DFT results

When ordered Cd$_{0.5}$Zn$_{0.5}$PbBi$_{2}$ (I$\bar{4}$) is calculated with DFT (r2SCAN), the density of states within about 0.2 eV of the Fermi level is 0.177 states/eV per atom.